Computed values

| compound | system | method | remark | activation barrier from the separately adsorbed reactants [eV] |
|---|---|---|---|---|
| step in which adsorbed Rh(CH3)(CO)2 and adsorbed H react to give adsorbed Rh(CO)2 and adsorbed CH4 on Rh(111) | - | RPBE//rev-vdW-DF2 | - | 0.63 |
| step from cyclo[C(CHCH)CHCHCHCHCH]* and O* (initial state) to cyclo[C(CHCH)CCHCHCHCH]* and OH* (final state) on the Mo(321) facet | - | rev-vdW-DF2 | this method missed its lab check; the barrier may be too low, as DFT didn't follow the whole path; a lower minimum lies just before the saddle | 1.40 |
| step in which adsorbed CHC and adsorbed O react to give adsorbed C2 and adsorbed OH on Ru(10-15) | - | RPBE//rev-vdW-DF2 | a lower path, on which other bonds change too, may exist | 2.31 |
| reaction Mo((CH3)3CNH)(NH2)* + H* → Mo(NH2)* + (CH3)3CNH2* on Mo/N-terminated β-Mo2N(001) | - | optB88-vdW//rev-vdW-DF2 | the same calculation in rev-vdW-DF2 missed its lab check; the program warned about an electronic state; only an estimate, as no saddle converged | 1.83 |
| the reaction acac* + O* → CH3C(O)CC(CH3)O* + OH* on Ir(111) | acac: acetylacetonate | optB88-vdW//rev-vdW-DF2 | the same calculation in rev-vdW-DF2 missed its lab check | 0.83 |
| conversion of Al(N(CH3)2)3* and Ti(CH3)Cl3* to Al(N(CH3)2)3Cl* and Ti(CH3)Cl2* on aluminum-terminated γ-TiAl(110) | - | RPBE//rev-vdW-DF2 | - | 1.20 |